Simulation summary

crystal; symmetry; case; measured; method; remark; specific surface energy [J/m^2]
ordered Hf0.5Zr0.5N; P-6m2, hexagonal; (11-20) surface plane, 7.9 Å thin film; -; DFT-PBE; -; 2.45
ordered Mg0.5Zn0.5O; P3m1, trigonal; (11-20) surface plane, 9.8 Å thin film; -; DFT-PBEsol; -; 1.25
ordered Mg0.6Zn0.4O; C2/m, monoclinic; (100) surface plane, 17.5 Å thin film; -; SevenNet-l3i5 (machine-learned potential); -; 2.22
Li3Ga2; R-3m, rhombohedral; (0001) surface plane, 9.2 Å thin film; -; PET-OMAD-S (machine-learned potential); -; 1.76
CoNi2Si6; I4/mmm, tetragonal; (100) surface plane, 3.8 Å thin film; -; DFT-PBEsol; doubtful: it includes the strain energy of another functional's geometry; 1.80
LiMg2Ga; Fm-3m, cubic; (110) surface plane, 4.6 Å thin film; -; DFT-PBEsol; doubtful: it includes the strain energy of another functional's geometry; 0.79
ZrO2; P42/nmc, tetragonal; (100) surface plane, 7.2 Å thin film; ZrO2 (tetragonal, P42/nmc): mean surface energy = 0.9 J/m² (nanostructure, surface enthalpy, nanocrystalline samples, area from XRD crystallite size, oxide melt solution calorimetry); DFT-PBE; -; 0.87
MgO; Fm-3m; (110) surface, 7.4 Å film; MgO (Fm-3m): mean surface energy = 1 J/m² (298 K, in vacuum or inert gas); RPBE+D3; doubtful: it includes the strain energy of another functional's geometry; 2.81